Computed values

Q: What does GGA-PBEsol give for NiPt$_{5}$Fe$_{2}$ in I4/mmm, #139?
A: The bulk modulus B is 248 GPa.

Q: What does PET-OMat-S+D3(BJ) (machine-learned potential) give for LaLuO$_{3}$ in P-6m2, #187?
A: The bulk modulus B is 108 GPa.